First-principles data

Compound & Space group & System & lab value & Functional & Remark & Result \\
\hline
Ti3Cr2N5 & C2/m & (100) surface, 8.5 Å film & - & DFT-PBEsol & - & average nearest-neighbor distance 1.929 angstrom; slab thickness between the outermost nuclei 7.411 angstrom; closest atom–atom distance 1.767 angstrom \\
hexagonal Rb3Sb & P63/mmc & (0001) surface, 5.6 Å film & Rb3Sb (P63/mmc): ionisation energy = 2.2 eV (film, effective photoemission threshold of photocathode) & PW91 & - & ionization potential 1.17 eV \\
γ-Ni & - & (1 1 1) facet, thickness t = 9.9 Å & Ni (Fm-3m): mean surface energy = 2.28 J/m² (solid-vapor surface) & DFT-PBE & doubtful: it includes the strain energy of another functional's geometry & γ_surf 2.17 J/m2 \\
Al4Ba & No. 139 & (1 0 0) facet, thickness t = 13.7 Å & - & DFT-r2SCAN & doubtful & electronic DOS in a window of about ±0.2 eV centered on the Fermi energy 0.348 states/eV per atom \\
ilmenite-type LiNbO3 & R-3 & (0001) surface, 18.5 Å film & - & DFT (LDA) & - & ionization potential 7.00 eV \\
ZrPtSi & Pnma & (001) surface, 18.8 Å film & - & SCAN & doubtful: it includes the strain energy of another functional's geometry & γ_surf 2.54 J/m2 \\
BaFPZn & No. 129 & (1 0 0) facet, thickness t = 6.3 Å & - & vdW-DF2 & - & calculated energy band gap 0.98 eV \\
ordered Cd0.75Hg0.25Cl1.25Br0.75 & No. 8 & - & - & PBE+D3(BJ) & - & atomic volume 26.8 Å³/atom \\
ordered W0.8Mo0.2Si2 & No. 69 & point defect Ti_{W} (site 1 of 2), site fraction 1/12 & - & DFT-PBEsol & - & a-axis length 4.524 angstrom; lattice parameter b 7.836 angstrom; c-axis lattice parameter 22.61 angstrom; ⟨d⟩ from the doped site to its 10 NNs 2.598 angstrom; ΔV/V (per-atom volumes) 0.146 % \\
Br4Hf & No. 13 & - & - & r2SCAN+D3(BJ) & - & atomic volume 32.1 Å³/atom \\
I2O6Zn & No. 143 & - & - & PBE+D3 & doubtful & direction-averaged hole mass m_h (harmonic mean) 1.994 m₀ \\
TiSnS4 & Imma & - & - & DFT-r2SCAN & doubtful: it includes the strain energy of another functional's geometry & ΔE_f -0.95 eV atom⁻¹ \\